crystal, space group, functional, result
Pd₅TlTe, #123, DFT (r2SCAN), σ_abs/V for a small spherical nanoparticle in water at λ = 400–700 nm 19 μm²/μm³; σ_abs/V for a small spherical nanoparticle in water at λ = 700–1350 nm 3.8 μm²/μm³
YInS₃, #40, DFT (r2SCAN), r2SCAN gap without SOC 2.45 eV
Pt₂InSi₂, #12, DFT (r2SCAN), unscreened Drude plasma energy 4.92 eV; lowest bare plasma energy over all polarisations 4.50 eV; energy of the lowest-lying plasmon 17.94 eV; solar absorptivity of the opaque material 47 %; luminous transmittance of a 10 nm thick film 20 %; width of the hyperbolic region 0.00 eV
Mn3Zn, P4/mmm, DFT (r2SCAN), ρλ product along the least favorable axis 14.3 ×10⁻¹⁶ Ω m²; current spin polarization 18 %
SrTiPd6, P4/mmm, DFT (r2SCAN), average atomic basin volume of strontium from Bader analysis 15.1 Å^3; average atomic basin volume of titanium from Bader analysis 9.7 Å^3; average atomic basin volume of palladium from Bader analysis 18.1 Å^3
Na₃Np₂SbTe₆, #12, r²SCAN+rVV10 shifted to the HSE06 gap, refractive index along c* at a wavelength of 589 nm 3.22; refractive index at 589 nm in a direction 31° from the a axis 3.68; principal refractive index at 589 nm (31° from b) 4.48
KCu7CdO2(SeO3)2Cl9, C2/m, r²SCAN shifted to the HSE06 gap, zero-frequency electronic refractive index 1.93; clamped-ion dielectric permittivity ε(∞) 3.74; index of refraction n for 589 nm light 2.02; Δn (long-wavelength limit) 0.024; optical anisotropy Δn (589 nm) 0.048; reciprocal dispersive power 11
Rb₂LiLuSb₂, #72, r²SCAN+rVV10, Sb 5s-band center vs. VBM (occupied states) -8.16 eV; Sb 5p electron count per atom (filled states) 4.4; Sb 5p-band center vs. VBM (occupied states) -1.23 eV
AlTeSe₄, #10, r²SCAN+rVV10, "plasma energy ħω_p 2.91 eV; v_F,rms 5.22 ×10⁵ m/s; bulk resistivity × electron mean free path 32.0 ×10⁻¹⁶ Ω m²; minimum unscreened plasma frequency 1.82 eV; maximum plasma energy ħω_p 3.60 eV; ρλ product along the best axis 21.4 ×10⁻¹⁶ Ω m²"
Rb2Po, Fm-3m, r²SCAN+rVV10, electron band mass 0.28 m_e
Sc4Pt5In, P4/mmm, DFT (r2SCAN), shear modulus of elasticity 42.2 GPa; Young's modulus 116 GPa; Poisson's ratio (μ) 0.37; ρ 11.9 g/cc; K 148 GPa; universal anisotropy 0.62
Ag₃MoO₃F₃, #146, DFT (r2SCAN), m_e* in the ab plane 0.77 m_e; electron effective mass along [001] 19 m_e